Simulation summary

hydroxylated monoclinic HfO2(-111), with 2.3 terminal OH and 2.3 bridging OH per nm², inhibitor layer of butanethiol (bound by BuSH + OH* → C4H9S* + H2O), 1.31 nm² cell by optB88-vdW//r2SCAN+rVV10 (remark: r2SCAN+rVV10 missed its lab check on layers' densities and losses) => differential reaction energy per molecule between coverages of 0 and 0.8 nm⁻² -0.33 eV